crystal, system, functional, remark, substrate work function before coating [eV]
clean Cu(110), "ordered monolayer of the phosphonic acid C8H19O3P (R-PO(OH)2 → RPO3H* + ½ H2, R = octyl), packing density 3.72 molecules/nm², 1 per supercell", optB88-vdW on rev-vdW-DF2 geometries, not checked against measurements; noisy by about 0.05 eV, 4.77